Calculated properties

Calculations on Nb4N5 (I4/m) with DFT (PBE) yield a formation energy of -1.1 eV per atom.

Calculations on Nb$_{2}$O$_{5}$ (diniobium pentoxide) (P2$_{1}$/m) with GLLB-SC yield a calculated smallest direct gap of 5.064 eV. In the lab, Nb2O5 (orthorhombic, Pbam) shows a band gap of 3.5 eV.

Calculations on Bi$_{2}$SbSe$_{3}$ (P$\bar{3}$m1) with r2SCAN meta-GGA yield a lattice constant a of 4.549 Å and a lattice constant c of 9.122 Å.

With DFT-LDA, we obtain for substitutional Pd on the Ni site (next to 8 Ni and 4 Pt) in Ni$_{5}$Pt$_{2}$Fe (P4/mmm) (doped with 10% palladium) a density of states within about 0.4 eV of the Fermi level of 1.292 states/eV per atom, a spin polarisation near the Fermi level of -32.93 %, a net spin moment of the cell of 12.35 μB and a largest spin moment on one atom of 2.799 μB.

With r2SCAN meta-GGA, we obtain for the (110) surface of orthorhombic tridymite (silicon(IV) oxide) (C222$_{1}$) (13.2 Å thick) an electron affinity of 4.7 eV. When SiO2 (amorphous) is measured, the electron affinity is 0.9 eV (298 K).

Calculations on Cd substituting for In in InAl3N4 (P3m1) (1 in 4) with SevenNet-l3i5 (machine-learned potential) yield a substitution energy of 1.7 eV.

With DFT (PBE), we obtain for an atomically thin sheet of In$_{2}$S$_{3}$ (diindium trisulfide) (R$\bar{3}$m) (3 layers thick) a calculated band gap of 0.9 eV. When bulk In2S3 (I41/amd) is measured, the band gap is 2.1 eV.

With PBE+D3(BJ), we obtain for ordered Ta$_{0.5}$Nb$_{0.5}$VSe$_{5}$ (Cm) (remark: doubtful: the gap is so narrow that the bands may be inverted) a hole mass (harmonic mean over directions) of 1.553 m_e.

Calculations on substitutional Ge on the Sb site (next to 4 Al) in Al$_{5}$GaP$_{4}$Sb$_{2}$ (P1) (substitution level 1/4) with TPSS (remark: doubtful: it includes the strain energy of another functional's geometry) yield a substitution energy of 0.4 eV.

Calculations on the (111) surface of purple plague (gold dialuminide) (Fm$\bar{3}$m) (6.9 Å thick) with MS2 (remark: doubtful: it includes the strain energy of another functional's geometry) yield a surface energy of 1.2 J/m².

With DFT (PBEsol), we obtain for the (110) surface of zinc-blende indium monobismuthide (7.1 Å thick) a surface energy of 0.4 J/m².

Calculations on the (010) surface of Ga$_{2}$InP$_{2}$As (Imm2) (8.0 Å thick) with DFT (PBEsol) yield a mean distance to the nearest neighbour of 2.402 Å, a distance between the film's outermost nuclei of 6.607 Å and a shortest distance between two atoms of 2.332 Å.

With DFT (PBEsol), we obtain for ordered Sn$_{0.25}$Ge$_{0.125}$Si$_{0.625}$ (R3m) a density of states within about 0.4 eV of the Fermi level of 0.074 states/eV per atom.

Calculations on an atomically thin sheet of ReMoSe$_{4}$ (Cm) (thickness 1 layer) with optB88-vdW yield a calculated band gap of 0.0 eV.

Calculations on the (11-20) surface of CdZnTe2 (R3m) (4.5 Å film) with PW91 yield an ionization potential of 5.5 eV.

With DFT-LDA, we obtain for the (11-20) surface of IrCu (P-6m2) (6.6 Å film) a work function of 5.1 eV.

Calculations on substitutional As on the Si site (site 1 of 2) in Ti$_{3}$TaSi$_{4}$ (Pmmm) (substitution level 1/16) with DFT (PBEsol) yield a density of states within about 0.4 eV of the Fermi level of 0.593 states/eV per atom.

With r2SCAN meta-GGA, we obtain for B20 NiSi (P213) a formation energy of -0.4 eV per atom. Measurements on NiSi (Pnma) find a formation enthalpy of -20.6 kcal/mol (298 K).

With DFT (PBEsol), we obtain for the (010) surface of HfTaCrN3 (Imm2) (4.4 Å film) a surface energy of 1.2 J/m².

Calculations on a neutral As-on-In antisite in InAlAsSb (Pmm2) (32-atom cell, from the pure elements) with revPBE (remark: doubtful: it includes the strain energy of another functional's geometry) yield a formation energy of 1.2 eV.

With r2SCAN meta-GGA, we obtain for a neutral W vacancy in WMoSi4 (Cmmm) (48-atom cell) a density of states within about 0.4 eV of the Fermi level of 0.081 states/eV per atom.

Calculations on Co substituting for Mn in CaMn2O4 (Fddd) (1 in 8) with WC yield a net spin moment of the cell of 2 μB and a largest spin moment on one atom of 3.562 μB.

With r2SCAN meta-GGA, we obtain for an atomically thin sheet of ordered In$_{0.5}$Ga$_{0.5}$Se a mean in-plane Young's modulus of the sheet of 62.76 N/m and an energy of mixing from InSe and GaSe as such sheets of 14.26 meV/atom.

With DFT (PBEsol), we obtain for CuNi$_{2}$Co (Pmm2) a lowest optical phonon at the zone centre (negative if imaginary) of 138.0 cm⁻¹.